| formula | space group | system | functional | remark | result |
|---|---|---|---|---|---|
| MoRuCo4 intermetallic | F-43m | - | rMS-RPBEl | - | total magnetic moment per atom 1.15 μB per atom |
| lanthanum cobalt platinum carbide La2CoPtC | P4/mmm | lattice parameters set to La2CoAuC values | HSE06 | - | total magnetic moment per atom 0.27 μB per atom |
| magnesium tantalum nitride Mg2TaN3 | C2/c | - | MS2 | doubtful: it includes the strain energy of another functional's geometry | E_f -1.12 eV/atom |
| Ti2IrPtNi2Ga2 | P-4m2 | - | r²SCAN | - | density 11.18 g cm⁻³; mean NN distance 2.611 angstrom; a 4.371 angstrom; c lattice constant 5.751 angstrom; mean distance between the gallium site and the 8 closest atoms 2.616 angstrom |